Simulation summary

Formula	System	Method	Remark	Result
I4/mmm Pt2Si(112) with one adsorbed F atom per cell	137 Å² surface cell	LAK + Boltzmann transport	the same calculation in r2SCAN missed its lab check on pure metals	1 − p, with p the Fuchs specularity parameter (0 for specular reflection) 0.797; direction-averaged (ρ − ρ_bulk)·d per surface of a thick film 23.87 μΩ cm nm; one surface's contribution to (ρ − ρ0)d in a thick film with current along [11-1] 21.12 μΩ cm nm; one surface's contribution to (ρ − ρ0)d in a thick film with current along [1-10] 26.59 μΩ cm nm; diffuse scattering cross-section per defect, σ_diff -0.5 Å²; defect-induced increase in the resistivity-thickness product, scaled to a defect density of 1 nm⁻² -0.15 μΩ cm nm
reaction Ru(tmm)(CO)2* → Ru(tmm)(CO)* + CO* on Ru(0001)	tmm: trimethylenemethane	RPBE//rev-vdW-DF2	this method puts whole depositions too far uphill	reaction energy E_rxn, non-interacting separate adsorbates -0.26 eV